First-principles data

crystal	symmetry	method	Fermi-level band narrowing in r2SCAN-based single-shot GW [%]	G0W0 occupied bandwidth (r2SCAN starting point) [eV]	quasiparticle residue Z$_{F}$ at the Fermi surface in G₀W₀ starting from r2SCAN
CaGa$_{2}$Al$_{2}$	I4/mmm, #139	G0W0@r²SCAN	-3	10.86	0.734